| formula | space group | case | expt. | theory | result |
|---|---|---|---|---|---|
| wurtzite indium arsenide | - | (10$\bar{1}$0) surface, 7.5 Å slab | InAs (F-43m): ionisation energy 5.31 eV (photothreshold) | PBE0+D3(BJ) | IP 5.60 eV |
| monoclinic AlTaO$_{4}$ (aluminum tantalate) | P2/c | (0 0 1) surface, 9.8 Å slab | - | GGA-PBEsol | IP 6.80 eV |
| Ni2Ag3 | C2/m | (100) surface, 7.6 Å film | - | GGA-PBEsol | average nearest-neighbor distance ⟨d$_{NN}$⟩ 2.571 Å; film thickness measured between the outermost atomic centers 6.290 Å; smallest interatomic separation 2.498 Å |
| Al2PAs | R3m | - | - | GGA-PBE | volume per atom 22.2 Å³ per atom |
| monoclinic Ti$_{3}$GeO$_{8}$ | Pm | neutral oxygen vacancy (V$_{O}$) (site 4 of 8), supercell size: 24 atoms, reference: pure elements | - | MACE-MPA-0 (machine-learned potential) | E$_{form}$ 3.82 eV |
| TiZrS2Se2 | P-3m1 | neutral Se vacancy, 24-atom cell | - | r2SCAN+rVV10 | average nearest-neighbor outward relaxation at the defect site 0.013 Å; maximum change in position of a host atom 0.021 Å |
| monoclinic Al$_{4}$Ga$_{2}$AsP$_{2}$Sb$_{3}$ | Pm | - | - | GGA-PBEsol | harmonic average of the effective mass of holes over crystal directions 0.172 mₑ; Hill shear modulus 35.68 GPa; polycrystalline Young's modulus (Hill) 90.24 GPa; maximum zone-centre phonon frequency ω$_{max}$ of the modelled cell 407.8 1/cm; mixing energy relative to Ga$_{2}$Al$_{4}$As$_{3}$Sb$_{3}$ and Ga$_{2}$Al$_{4}$P$_{3}$Sb$_{3}$ in the Pm structure 2.344 meV atom⁻¹; Poisson's ratio (Hill) 0.265 |
| orthorhombic intermetallic Ti$_{2}$Co$_{4}$AgAl | Cmmm | - | - | GGA-PBE | average DOS within approximately ±0.2 eV of the Fermi level 0.442 states/eV per atom |
| LaCo2B2 | I4/mmm | (100) surface, 7.1 Å film | - | vdW-DF2 | workfunction 3.71 eV |
| BiBr3 | P-31m | - | - | HSE03 | calculated VBM–CBM gap 3.15 eV |
| B4 magnesium oxide | - | neutral oxygen interstitial (O$_{i}$), periodic cell with 36 atoms | undoped MgO (Fm-3m): band gap 7.83 eV | HSE06@PBE | calculated largest energy gap near the Fermi level 5.082 eV; calculated electronic gap between occupied and empty levels 5.082 eV |
| tetragonal AuI (gold(I) iodide) | P4$_{2}$/ncm | 2D sheet, 3 layers thick | - | PBE+D3(BJ) | E$_{vac}$ − E$_{CBM}$ 3.43 eV |